Computed values

aminated m-HfO$_{2}$(001) with 3.8 bridging NH$_{2}$/nm² and 3.8 bridging OH/nm², F atom (bonded to C; one of 6 alike) of intact adsorbed hexafluoroacetylacetone (enol), areal coverage of 0.95 per square nanometer by PBEsol ΔSCF on r2SCAN+rVV10 geometries (remark: its lab check passed, but had no case like this; the surface is metastable, as it has a lower form; at best metastable, as a reacted form is lower; a bond of the surface opens) → E$_{B}$(F 1s) (adsorbate-free surface E$_{vac}$ = 0, calibrated to one experimental line) 692.57 eV
Si(111) with a full monolayer of F, one bound to each top Si atom, surface F atom (bonded to Al of the adsorbate; level with the adsorbate-free surface's top heavy atom) beside reacted AlMe2Cl (turned into C2H6AlClF (with F from the slab, on Si)), areal coverage of 0.87 per square nanometer by PBEsol ΔSCF on r2SCAN+rVV10 geometries (remark: its lab check passed, but had no case like this; an idealized termination; other products may be lower) → E$_{B}$(F 1s) (adsorbate-free surface E$_{vac}$ = 0, calibrated to one experimental line) 690.74 eV
pristine β-Si$_{3}$N$_{4}$(0001), F atom (bonded to Si of the surface; one of 3 alike) of reacted NF3 (split into N (on N) and 3 × F (on Si)), areal coverage of 0.67 per square nanometer by PBEsol ΔSCF on r2SCAN+rVV10 geometries (remark: its lab check passed, but had no case like this; the surface is metastable, as it has a lower form; other products may be lower) → E$_{B}$(F 1s) (adsorbate-free surface E$_{vac}$ = 0, calibrated to one experimental line) 691.50 eV